Computed values

[PBEsol+D3(BJ)] GaAlP2 (No. 115), (1,1) superlattice: cell volume per atom = 20.1 A^3/atom
[PBE+D3(BJ)] MoS2, 2D form, bilayer, 0° twist, S at the hollow site (remark: doubtful): conduction band minimum below the vacuum level = 4.16 eV
[PET-OMat-S (machine-learned potential)] SnPbGe2P2As2 (Cm), 1 + 1 superlattice: ΔE_f = 0.08 eV per atom
[HSE06@PBE] trigonal Mg3As2: calculated band gap = 1.54 eV; vs experiment: Mg3As2 (cubic, Ia-3): band gap = 2.6 eV
[PBE+D3(BJ)] MoSeTe, 2D form, 180°-twisted bilayer, Te-on-Se stacking: lattice parameter a = 3.383 Å, mean NN distance = 2.595 Å, out-of-plane distance between the outermost atoms = 10.74 Å, distance between the centres of the two layers = 7.248 Å
[LAK] Pd2SnGe (Pmn21): density of states within about 0.4 eV of the Fermi energy = 0.250 states/eV per atom
[optB88-vdW] Sc2NbVSi4 (Pm), 2 + 2 superlattice: cell volume per atom = 16.2 A^3/atom
[DFT-PBE] Hf2SrBaO6 (No. 123): cell volume per atom = 14.5 A^3/atom
[DFT (LDA)] VCr (P4/mmm), 3 + 3 superlattice: cell volume per atom = 11.7 A^3/atom
[DFT-r2SCAN] NbSe2, sheet, two layers, parallel, Se over Se: E_vac − E_F = 5.70 eV
[DFT-PBE] Cd3MgS4 (No. 215): cell volume per atom = 25.3 A^3/atom
[DFT-PBEsol] cubic BaSnO3 (Pm-3m): ΔE_f = -2.30 eV per atom